Simulation summary

silicon (space group Fd-3m), ordered alloy formed by replacing 1 out of every 8 Si atoms with As, P-43m Si7As cell, zero net charge, (111)[11-2] shear deformation with all other strains free to relax | RPBE | true shear stress (at 21% shear strain) 3.87 GPa | true shear stress (at 24.5% shear strain) 4.62 GPa | true shear stress (at 28% shear strain) 5.37 GPa | true shear stress (at 31.5% shear strain) 6.01 GPa | true shear stress (at 35% shear strain) 6.34 GPa | true shear stress (at 38.5% shear strain) 6.26 GPa